First-principles data

With r2SCAN, we obtain for BaSrCd4 [F-43m] a density of states within about 0.4 eV of the Fermi level of 0.665 states/eV per atom.

Calculations on Ta substituting for Nb in ScNbAs [P4/nmm] (1 in 8) with HSE06 yield a density of states within about 0.4 eV of the Fermi level of 0.428 states/eV per atom.

With BLYP, we obtain for La2Au3Zn4Ga [P-4m2] a density of states within about 0.4 eV of the Fermi level of 0.638 states/eV per atom.

Calculations on a Mg_{Ti} center (6-fold site) in epsilon-TiO (on 1 of 18 sublattice sites) with SOGGA11 yield a density of states within about 0.4 eV of the Fermi level of 0.186 states/eV per atom.